When Cu2YNaSb2 in P-3m1, no. 164 is calculated with r2SCAN, the imaginary part of the interband dielectric function at 0.5 eV is 1.1, the imaginary part of the interband dielectric function at 0.75 eV is 0.38, the imaginary part of the interband dielectric function at 1 eV is 3.8, the imaginary part of the interband dielectric function at 1.25 eV is 6.9, the imaginary part of the interband dielectric function at 1.5 eV is 10 and the imaginary part of the interband dielectric function at 2 eV is 17.